Fe1 Mn3 Zn4 (P4/mmm) (+1% isotropic strain within the (001) plane) was studied in DFT (PBEsol), where its strain perpendicular to the (001) plane equals -1.380 %.